Q: What does r²SCAN+rVV10 give for Cs2KAu3C6 (C2/m) (remark: doubtful: it includes the strain energy of another functional's geometry)?
A: The energy of mixing from CsAuC2 and KAuC2 in the P4/mmm structure is 10.99 meV/atom.

Task: estimate the r²SCAN+rVV10 result for CsK2Au3C6 (C2/m) (remark: doubtful: it includes the strain energy of another functional's geometry).
Answer: energy of mixing from CsAuC2 and KAuC2 in the P4/mmm structure 15.99 meV/atom